Calculated properties

Calculations on Al hopping between interstitial positions in rutile germanium(IV) oxide (path: the lowest for long-range travel along one line, charge +3) with HSE06 hybrid DFT (remark: not checked against measurements) yield a one third of the trace of the saddle's elastic dipole less the ground state's orientation average (positive if expansive) of 2.8 eV.